First-principles data

PBEsol ΔSCF on r²SCAN+rVV10 geometries run on hydroxylated (1̄11) facet of m-HfO₂ bearing 2.3 terminal and 2.3 bridging OH groups plus 2.3 adsorbed H₂O per nm², surface Hf atom (bonded to 6 O, and to Cl of the adsorbate; 1.9 Å below the adsorbate-free surface's top heavy atom; one of 2 alike) beside reacted SiCl4 (split into Cl3Si (on Hf and O) and Cl (with no bond to the surface)), coverage 0.76 per nm² (remark: its lab check passed, but had no case like this; other products may be lower; less sure for a transition metal in a compound) finished: core-level Hf 4f7/2 binding-energy shift (relative to the substrate's own line) = 0.24 eV